Simulation summary

Calculations on Ge3As4 in P63/m with DFT (PBE) yield a mean density of states in a window of roughly ±0.4 eV centred on EF of 0.290 states/eV per atom.